Simulation summary

formula  space group  system  method  remark  ¹¹⁵In isotropic hyperfine constant [MHz]  ¹¹⁵In dipolar hyperfine coupling T (A∥ = A_iso + 2T) [MHz]
bixbyite diindium trioxide  Ia-3  complex of an Al atom occupying an In lattice site and a Mo atom occupying an In lattice site, charge +1, spin 1, on the In site with 6 O at a mean 2.18 Å and the In site with 6 O at a mean 2.19 Å, about C1 symmetry, nucleus: In with 6 O at 2.13 to 2.28 Å, 3.31 Å from the atom with the most spin  DD-PBE0 on HSE06 geometries  the isotropic part lacks core polarization  89.0  1.13